We ran rev-vdW-DF2 on an ordered monolayer of the phosphonic acid C8H19O3P (R-PO(OH)2 → RPO3H* + ½ H2, R = octyl) on (111) face of bare copper (5.21 molecules/nm², 2 per cell) and found that its number of gauche bonds in the tails is 0 per cell, its mean number of bonds to the surface is 3 per molecule and its mean bond length from the molecule's O to the surface's Cu is 2.16 Å.